Computed values

According to MS2, Ba₂CaSeO₆ (space group Fm3̄m, No. 225) has a cell volume per atom of 13.8 Å3/atom.
According to r²SCAN, BaPtZn (space group P63/mmc) (+2% uniaxial strain along [11-20]) has a cell volume per atom of 26.2 Å3/atom.